Calculated properties

compound, space group, case, functional, remark, result
AgCu(BF4)2, P-3m1, holes, HSE06 + SOC, "The holes are so heavy that they may hop rather than move in bands, which the calculation assumes", "Seebeck coefficient (1e+18 cm⁻³ doping, 600 K) 877 uV/K; Seebeck coefficient (1e+19 cm⁻³ doping, 600 K) 679 uV/K; Seebeck coefficient (1e+20 cm⁻³ doping, 600 K) 481 uV/K; Seebeck coefficient (1e+21 cm⁻³ doping, 600 K) 280 uV/K"
PrPS4, I41/acd, at 300 K, DFT (r2SCAN), -, a-axis phonon thermal conductivity κph 2.2 W/mK; phonon thermal conductivity along b 2.2 W/mK; phonon thermal conductivity parallel to c 2.3 W/mK